## CuCo3Nb2 (space group Ama2)
r²SCAN results
cell length a: 7.838 angstrom
b: 8.259 angstrom
c-axis lattice parameter: 4.904 angstrom
ρ: 8.917 g/cm3
mean nearest-neighbour (NN) spacing: 2.511 angstrom
smallest interatomic separation: 2.372 angstrom

## Cu3Ag4 (space group I4mm), (100) surface plane, thickness t = 5.6 Å
EAM (force field) results
remark: doubtful: the cells may differ in a second way, such as a distortion that only some of them made, so their differences needn't come from the stated change
surface energy per unit area: 1.1 J m⁻²